Simulation summary

According to r2SCAN + T-matrix and Boltzmann transport, interstitial Mg in BN (space group F-43m) (neutral, 1e20 defects/cm³) (remark: this method missed its lab check) has a mean phonon-defect scattering rate (3 THz) of 1.8 ns⁻¹, a mean phonon-defect scattering rate (4 THz) of 7.4 ns⁻¹, a mean phonon-defect scattering rate (6 THz) of 130 ns⁻¹, a mean phonon-defect scattering rate (8 THz) of 380 ns⁻¹, a mean phonon-defect scattering rate (12 THz) of 220 ns⁻¹ and a mean phonon-defect scattering rate (16 THz) of 240 ns⁻¹.
At the HSE06 (partly with r2SCAN force constants) + T-matrix and Boltzmann transport level, Bi on Al's site in alpha-Al2O3 (space group R-3c) (charge +2, no free-carrier scattering, 1e20 defects/cm³) (remark: the same calculation in r2SCAN missed its lab check on dopants that give free carriers; the defect's scattering is probably a little low) shows a mean phonon-defect scattering rate (2 THz) of 6.9 ns⁻¹, a mean phonon-defect scattering rate (3 THz) of 140 ns⁻¹, a mean phonon-defect scattering rate (4 THz) of 500 ns⁻¹, a mean phonon-defect scattering rate (6 THz) of 120 ns⁻¹, a mean phonon-defect scattering rate (8 THz) of 140 ns⁻¹ and a mean phonon-defect scattering rate (12 THz) of 180 ns⁻¹.